DFT results

KH2CoPO5 (Pmn21) was studied in HISS, where its calculated widest gap near the Fermi level equals 6.062 eV, its calculated gap between filled and empty levels equals 6.062 eV and its largest spin moment on one atom equals 2.727 μB.

The (1 0 0) surface of Mg5In (Amm2) (slab thickness = 6.5 Å) was studied in DFT (PBEsol), where its density of states within about 0.2 eV of the Fermi level equals 0.555 states/eV per atom.

Within HISS, the (11-20) surface of CdAlSbS (R3m) (slab thickness = 8.5 Å) is found to have an electron affinity of 3.54 eV.

Within HSEsol, the (001) surface of Ti2Rh (I4/mmm) (9.7 Å film) (remark: doubtful: it includes the strain energy of another functional's geometry) is found to have a surface energy of 3.23 J/m2.

Within r2SCAN meta-GGA, Sn substituting for Si (site 1 of 6) in PdNi2Si3 (P4mm) (1 in 24) is found to have a substitution energy of 1.24 eV.

Substitutional Nb on the W site (Nb_W) (next to 3 Ge and 7 Si) in W3GeSi5 (Fmm2) (16.7% Nb-doped) was studied in r2SCAN meta-GGA, where its density of states within about 0.4 eV of the Fermi level equals 0.204 states/eV per atom.

Mn substituting for V in scheelite-type ScVO4 (I41/a) (1 in 4) was studied in r2SCAN meta-GGA, where its net spin moment of the cell equals 2 μB and its largest spin moment on one atom equals 1.582 μB.

The (0 1 0) surface of Sr3Al2Ge2 (Immm) (slab thickness = 12.0 Å) was studied in PET-OMat-S (machine-learned potential), where its surface energy equals 0.66 J/m2.

Substitutional La on the Gd site (La_Gd) in pyrochlore gadolinium titanate (1 out of 8) was studied in HSE06 hybrid DFT, where its calculated widest gap near the Fermi level equals 4.504 eV, its calculated gap between filled and empty levels equals 4.504 eV, its net spin moment of the cell equals 49 μB and its largest spin moment on one atom equals 6.908 μB. Experimentally, undoped Gd2Ti2O7 (cubic pyrochlore, Fd-3m) has a band gap of 3.5 eV.

Within HSE06 hybrid DFT, substitutional Nb on the Ti site (Nb_Ti) (site 1 of 5) in titanium aluminide (P3m1) (1 out of 20) is found to have a substitution energy of 0.27 eV.

The (1 1 0) surface of Co3Cu2Al8 (Cmmm) (slab thickness = 6.5 Å) was studied in DFT-LDA (remark: doubtful: it includes the strain energy of another functional's geometry), where its surface energy equals 1.61 J/m2.

F substituting for B in α-MoB2 (P6/mmm) (1 in 16) was studied in r2SCAN+SOC, where its substitution energy equals 1.49 eV.

Ge5Se2Te3 (Cm) was studied in DFT (PBEsol), where its calculated widest gap near the Fermi level equals 0.401 eV and its calculated gap between filled and empty levels equals 0.401 eV.

Within DFT-LDA, a neutral Na vacancy in NaAlH4 (I41/a) (60-atom cell) is found to have a net spin moment of the cell of 0.936 μB and a largest spin moment on one atom of 0.020 μB.

Within EAM (force field), Fe6Co2Pd3Ni (P4mm) (remark: doubtful: it relaxed to a cell whose proportions differ from the given one's by over 8%) is found to have a shear modulus (Hill average) of 33.75 GPa, a Young's modulus (Hill average) of 93.82 GPa, an elastic constant C11 of 212.6 GPa, an elastic constant C12 of 128.0 GPa, an elastic constant C13 of 159.4 GPa and an elastic constant C33 of 150.9 GPa.

Within HSE06 hybrid DFT, the (0 0 1) surface of LaIn3Bi2 (C2/c) (slab thickness = 13.8 Å) (remark: doubtful: it includes the strain energy of another functional's geometry) is found to have a surface energy of 0.30 J/m2.

Within r2SCAN meta-GGA, the (110) surface of Heusler ZrNi2Ga (Fm-3m) (6.4 Å film) is found to have a surface energy of 1.68 J/m2.

Within r2SCAN meta-GGA, substitutional As on the Si site (As_Si) in tantalum disilicide (P3112) (1 out of 18) is found to have a density of states within about 0.4 eV of the Fermi level of 0.282 states/eV per atom.

Fe4CoAl2 (R-3m) was studied in PBEsol+DMFT, where its largest lasting moment of a d shell in the paramagnet equals 1.835 μB and its largest instantaneous moment of a d shell equals 2.340 μB.

The (10-11) surface of hexalithium uranate (R-3m) (slab thickness = 5.2 Å) was studied in DFT (PBEsol), where its ionization energy equals 4.70 eV.

Substitutional Hf on the Zr site (Hf_Zr) in ZrMn4In (F-43m) (1 out of 4) was studied in DFT (PBEsol), where its density of states within about 0.4 eV of the Fermi level equals 1.268 states/eV per atom, its spin polarisation near the Fermi level equals 27.36 %, its net spin moment of the cell equals 8.304 μB and its largest spin moment on one atom equals 0.778 μB.

Rb2CuAgHfTe4 (C222) was studied in DFT (PBEsol), where its mean electron mass equals 0.50 m_e.

Pu3Ga (Pm-3m) was studied in DFT-LDA (remark: not the ground state), where its volume equals 20.7 Å³/atom.

A neutral Co-on-Ir antisite in IrCo3Ni4 (C2/m) (32-atom cell) was studied in LDA (VWN), where its density of states within about 0.4 eV of the Fermi level equals 1.299 states/eV per atom, its spin polarisation near the Fermi level equals -49.63 %, its net spin moment of the cell equals 32.13 μB and its largest spin moment on one atom equals 1.694 μB.